Crystal	Case	Method	Remark	Result
In-Ga-O in the amorphous phase (In:Ga at. ratio 1:2)	Ga atom (bonded to 5 O; 3.33 Å from the defect) at an O vacancy (charge +2; the missing O was bonded to 2 In and 1 Ga; nearest metals In at 2.1 Å, Ga at 2.2 Å, In at 2.5 Å, In at 2.9 Å and In at 3.1 Å)	LAK on r2SCAN geometries	such values missed their lab check; a learned potential made the glass; includes a lasting rearrangement of the glass	nuclear quadrupole coupling constant C_Q of ⁷¹Ga 22.5 MHz
amorphous Ga-Zn oxide (Ga:Zn = 5:1)	Ga atom (bonded to 4 O; 3.93 Å from the defect) at interstitial H (charge -1; as a hydroxyl; nearest metals Ga at 2.5 Å, Ga at 2.8 Å, Ga at 2.8 Å, Ga at 2.8 Å and Zn at 3.2 Å)	r²SCAN	such values missed their lab check; a learned potential made the glass; metals trap two of the electrons	nuclear quadrupole coupling constant C_Q of ⁷¹Ga 16.6 MHz; η_Q 0.62
amorphous indium gallium zinc oxide with an atomic ratio of In:Ga:Zn = 1:4:1	Ga atom (bonded to 4 O; to 5 O without the defect; 2.41 Å from the defect) at an O vacancy (charge 0; the missing O was bonded to 1 In and 3 Ga; nearest metals Ga at 1.5 Å, Ga at 2.0 Å, Ga at 2.4 Å, In at 2.5 Å and Ga at 3.2 Å)	r²SCAN	such values missed their lab check; a learned potential made the glass	nuclear quadrupole coupling constant C_Q of ⁷¹Ga 18.4 MHz; η_Q 0.67
amorphous Ga2O3	Ga atom (bonded to 4 O; 3.34 Å from the defect) at an O vacancy (charge +2; the missing O was bonded to 3 Ga; nearest metals Ga at 1.7 Å, Ga at 2.0 Å, Ga at 2.8 Å, Ga at 3.3 Å and Ga at 3.3 Å)	r²SCAN	such values missed their lab check; a learned potential made the glass; includes a lasting rearrangement of the glass; the sign means little, as η is near 1	nuclear quadrupole coupling constant C_Q of ⁷¹Ga 19.5 MHz; η_Q 0.94
amorphous In-Ga oxide (In:Ga = 1:5)	Ga atom (bonded to 4 O; 3.61 Å from the defect) at an O vacancy holding one H (charge -1; as H on metal; the missing O was bonded to 1 In and 2 Ga; nearest metals Ga at 1.3 Å, Ga at 1.8 Å, In at 2.4 Å, Ga at 3.1 Å and Ga at 3.6 Å)	LAK on r2SCAN geometries	such values missed their lab check; a learned potential made the glass; the structure isn't a minimum in HSE06; it may ionize in a larger cell; metals trap two of the electrons, and in HSE06 such forms are almost never as stable as charge +1	nuclear quadrupole coupling constant C_Q of ⁷¹Ga 11.9 MHz
amorphous Ga-Zn oxide (Ga:Zn = 2:1)	Ga atom (bonded to 3 O and 1 H; to 4 O without the defect; 1.73 Å from the defect) at an O vacancy holding one H (charge -1; as H on metal; the missing O was bonded to 2 Ga and 1 Zn; nearest metals Ga at 1.8 Å, Ga at 1.9 Å, Ga at 3.1 Å, Ga at 3.1 Å and Zn at 3.3 Å)	HSE06 on r2SCAN geometries	such values missed their lab check; a learned potential made the glass; metals trap two of the electrons	nuclear quadrupole coupling constant C_Q of ⁷¹Ga -24.4 MHz
amorphous In-Ga oxide (In:Ga = 1:1)	Ga atom (bonded to 4 O at 1.83 to 1.88 Å) (the higher in coupling of 2 such), defect-free, quenched sample 6	r2SCAN with semicore states	such values missed their lab check; a learned potential made the glass	nuclear quadrupole coupling constant C_Q of ⁷¹Ga 28.6 MHz
amorphous indium gallium zinc oxide with an atomic ratio of In:Ga:Zn = 1:3:2	Ga atom (bonded to 5 O; to 4 O without the defect; 3.62 Å from the defect) at interstitial H (charge -1; as H on metal; nearest metals Zn at 1.8 Å, In at 2.0 Å, Zn at 2.0 Å, Ga at 3.1 Å and Zn at 3.6 Å)	HSE06 on r2SCAN geometries	such values missed their lab check; a learned potential made the glass; usually not the lowest form at this charge; includes a lasting rearrangement of the glass	nuclear quadrupole coupling constant C_Q of ⁷¹Ga 20.0 MHz